Simulation summary

Within MACE-MPA-0 (machine-learned potential), RbInAs (C2/m, no. 12) is found to have a mean atomic volume of 34.1 Å³ per atom. Within vdW-DF2, Sr₂ScNbO₆ (I4/m, no. 87) (remark: doubtful) is found to have an electron band mass of 0.84 mₑ.